diffusion of the interstitial H along the coincidence interface of Al-terminated θ-CuAl2(001) with N-terminated WC-type TaN(0001), matched at 3:15 surface cells, rotated by 15°, TaN strained by 0.1% and -3.7%
functional: DFT (r2SCAN)
remark: this method missed its lab check; an idealized interface
segregation energy referenced to the identical defect in bulk CuAl2 (negative values favor segregation): -0.54 eV